Q: What does TASK give for the (100) surface of Zr2ZnAl in I4/mmm (8.6 Å film)?
A: The average DOS within approximately ±0.2 eV of the Fermi level is 0.829 states/eV per atom.

Q: What does r2SCAN+D4 give for a (001)-oriented Au₅Cu₆Zn surface in No. 71 (17.7 Å thick layer) (remark: doubtful)?
A: The average DOS within approximately ±0.2 eV of the Fermi level is 0.304 states/eV per atom.

Q: What does GGA-PBEsol give for a (11-20)-oriented Ba₂RhNi surface in No. 160 (8.5 Å thick layer)?
A: The average DOS within approximately ±0.2 eV of the Fermi level is 1.103 states/eV per atom, the spin polarization near EF is -2.71 % and the maximum local spin moment is 0.028 μB.

Q: What does GGA-PBEsol give for a (11-20)-oriented HfTaCN surface in No. 156 (4.6 Å thick layer)?
A: The average DOS within approximately ±0.2 eV of the Fermi level is 0.716 states/eV per atom.